First-principles data

compound, method, remark, distance to the nearest Mo atom (at its lowest site) [Å], height above the clean surface's outermost atom (at its lowest site) [Å], Bader charge (at its lowest site) [e], magnitude of its Hirshfeld spin moment (at its lowest site) [μB]
lone Co ad-atom on Mo(100), PBEsol, functionals disagree on its spin, 2.42, 0.94, -0.60, 0.00